Computed values

Se in place of As at the interface of Al(001) on GaAs(001), ending in As, 1.56×10¹⁴ per cm²; HSE06 (remark: an idealized interface; the same calculation in r2SCAN failed its lab check on Si and Ge); Schottky barrier height for electrons, φ_Bn 0.33 eV; hole Schottky barrier height 1.02 eV
Ti₀.₆Mg₀.₄O₁.₆/GaN heterojunction; r2SCAN with hybrid band edges (remark: a learned potential made the glass); valence-edge offset (barrier for holes from GaN into Ti₀.₆Mg₀.₄O₁.₆) 1.111 eV
BiTi₈O₇ (010) (Cmmm) on ZrTe (10-10) (P-6m2); r2SCAN+rVV10; work of separation W_sep 0.72 J/m²; shortest interatomic distance across the interface 3.06 angstrom; interfacial contact potential -1.29 eV
NiAl (110) (Pm-3m) on BaNb₇O₉ (001) (P4/mmm); r2SCAN+rVV10; work of separation W_sep 1.47 J/m²; shortest interatomic distance across the interface 2.13 angstrom; interfacial contact potential 1.84 eV